First-principles data

With r²SCAN+SOC, we obtain for Ti2RuAu [P4/mmm] a mean density of states in a window of roughly ±0.4 eV centred on E$_{F}$ of 0.896 states/eV per atom.

Calculations on Fe$_{2}$CrV(110) surface [F$\bar{4}$3m] (4.0 Å thin film) with r²SCAN+SOC (remark: doubtful: it includes the strain energy of another functional's geometry) yield a surface energy γ of 2.79 J m⁻².

Calculations on AuCoS2 [P63/mmc] with r²SCAN+rVV10 yield a hole effective mass m$_{h}$* harmonically averaged over directions of 0.861 m0.

Calculations on a neutral N-on-C antisite (NC) (next to 6 Ta) in WTa$_{4}$C$_{2}$N$_{3}$ [P3m1] (cell size N$_{atoms}$ = 40) with r²SCAN yield a mean density of states in a window of roughly ±0.4 eV centred on E$_{F}$ of 0.248 states/eV per atom.

Calculations on GaIn$_{4}$As$_{2}$Sb$_{3}$(100) surface [I$\bar{4}$m2] (4.4 Å thin film) with r²SCAN+D3(BJ) yield an ionization potential of 4.85 eV.

Calculations on RbCs$_{2}$I$_{3}$ [Immm] with HSE06 yield a cell length a of 5.437 angstrom, a cell length b of 7.718 angstrom, a c-axis lattice parameter of 16.33 angstrom, a ρ of 3.548 g/cc, a mean nearest-neighbor separation of 3.809 angstrom and a separation of the closest pair of atoms of 3.758 angstrom.

With HSE06, we obtain for chalcopyrite ZnGeAs$_{2}$ [I$\bar{4}$2d] a formation energy per atom of -0.25 eV per atom. In experiments on it, the formation enthalpy is -73.2 kJ/mol.

Calculations on Ni$_{5}$PtMn$_{2}$ [Pbam] with r²SCAN yield a mean density of states in a window of roughly ±0.4 eV centred on E$_{F}$ of 0.635 states/eV per atom, a degree of spin polarisation around E$_{F}$ of -27.40 % and a largest on-site spin moment of 3.713 Bohr magnetons.

With r²SCAN, we obtain for Sc$_{2}$La$_{2}$N$_{2}$O$_{3}$ [Cm] an effective mass of electrons of 1.06 m0.

Calculations on a 2D slab of CaSr$_{2}$I$_{6}$ [C2/m] (2 layers thick) with PET-MAD-S 1.6+D3(BJ) (machine-learned potential) yield an energy of cleavage of 0.17 J m⁻².

With r²SCAN+rVV10, we obtain for AlSiSe [C2/m] a Hill shear modulus of 23.99 GPa, a VRH Young's modulus of 59.80 GPa and a Hill-averaged Poisson ratio of 0.246.

Calculations on TaTiSi [P4/nmm] with PBEsol yield a lowest optical phonon frequency at Γ (imaginary shown as negative) of 94.12 cm-1.

With r²SCAN, we obtain for ZnRhIrSi(110) surface [F$\bar{4}$3m] (4.2 Å thin film) a vacuum work function of 4.94 eV.

With HSEsol, we obtain for InZn$_{3}$Ca$_{2}$(010) surface [Cm] (6.8 Å thin film) a vacuum work function of 3.70 eV.

Calculations on ZnCsAs [P4/nmm] with HSE06 yield a volume of 29.8 Å³ per atom.

Calculations on IrB [P-6m2] with r²SCAN yield a mean density of states in a window of roughly ±0.2 eV centred on E$_{F}$ of 0.375 states/eV per atom and a mean Fermi speed of 4.443 10⁵ m/s.

With PBEsol, we obtain for a Mn-for-Cu substitution (MnCu) in Zn$_{2}$CuAu [Pmmn] (1 in every 8 substituted) a mean density of states in a window of roughly ±0.4 eV centred on E$_{F}$ of 0.308 states/eV per atom, a degree of spin polarisation around E$_{F}$ of -7.07 %, a total magnetization of the cell of 3.447 Bohr magnetons and a largest on-site spin moment of 3.494 Bohr magnetons.

With LDA, we obtain for a Cu-for-Cd substitution (CuCd) in Cd$_{2}$Mg$_{2}$Se$_{3}$Te [C2] (x_Cu = 8.33%) a total magnetization of the cell of 0.984 Bohr magnetons and a largest on-site spin moment of 0.276 Bohr magnetons.

Calculations on In3GaP2Sb2 [Pm] with r²SCAN yield a cell length a of 7.489 angstrom, a cell length b of 4.321 angstrom and a c-axis lattice parameter of 7.564 angstrom.

With HISS+SOC, we obtain for CuHfGe$_{2}$(100) surface [P4/nmm] (3.8 Å thin film) a mean density of states in a window of roughly ±0.2 eV centred on E$_{F}$ of 0.294 states/eV per atom.

With r²SCAN+rVV10+SOC, we obtain for an Ag-for-Ti substitution (AgTi) in CuTiZr [P4/nmm] (1 in every 8 substituted) a mean density of states in a window of roughly ±0.4 eV centred on E$_{F}$ of 0.883 states/eV per atom.

Calculations on Ag$_{3}$AuLa$_{3}$(100) surface [Imm2] (7.4 Å thin film) with HSE06 yield a vacuum work function of 2.96 eV.

Calculations on a Sb-for-P substitution (SbP) (site 8 of 8) in Ga$_{7}$InP$_{8}$ [R3m] (1 in every 24 substituted) with GW (G0W0 from r²SCAN) yield a calculated largest eigenvalue gap in the neighborhood of the Fermi level of 1.972 eV and a calculated energy gap between occupied and unoccupied states of 1.972 eV.

Calculations on Cl substituting for O (next to 1 Hf and 2 Sn) in HfSnO4 [Pmmm] (12.5% Cl) with HSE06 yield a calculated largest eigenvalue gap in the neighborhood of the Fermi level of 1.567 eV and a calculated energy gap between occupied and unoccupied states of 0.000 eV.

With HSE06, we obtain for a neutral Pd vacancy (VPd) (site 3 of 4) in Tl$_{9}$Pd$_{13}$ [P$\bar{3}$m1] (cell size N$_{atoms}$ = 44) a mean density of states in a window of roughly ±0.4 eV centred on E$_{F}$ of 0.296 states/eV per atom.

Calculations on a neutral Mg vacancy in Mg2Sc3Hf [P4/mmm] (24-atom cell, from the pure elements) with r²SCAN yield a defect formation enthalpy ΔH$_{f}$ of 1.96 eV.

With r²SCAN+rVV10, we obtain for the (100) surface of Zr3FeCu [C2/m] (15.7 Å film) a mean density of states in a window of roughly ±0.2 eV centred on E$_{F}$ of 0.912 states/eV per atom.

With PBEsol, we obtain for a neutral Pt-on-Pd antisite (PtPd) (next to 2 Fe, 5 Pd and 5 Pt) in Pd$_{5}$Pt$_{5}$Fe$_{2}$ [C2/m] (vs. pure elements, 36 atoms/cell) a defect formation enthalpy ΔH$_{f}$ of -0.10 eV.

With MS2, we obtain for Ca$_{6}$SiGeO$_{2}$ [Fm$\bar{3}$m] a volume of 20.9 Å³ per atom.

Calculations on AlHg$_{2}$AgTe$_{4}$ [I$\bar{4}$2m] with HSE06 yield a calculated largest eigenvalue gap in the neighborhood of the Fermi level of 0.948 eV and a calculated energy gap between occupied and unoccupied states of 0.948 eV.

With r²SCAN+SOC, we obtain for MoTaHf$_{2}$Si$_{2}$(100) surface [Pmn2$_{1}$] (5.3 Å thin film) (remark: doubtful: it includes the strain energy of another functional's geometry) a surface energy γ of 2.87 J m⁻².

With r²SCAN, we obtain for Al$_{4}$Si(100) surface [I4/m] (12.5 Å thin film) a mean density of states in a window of roughly ±0.2 eV centred on E$_{F}$ of 0.359 states/eV per atom.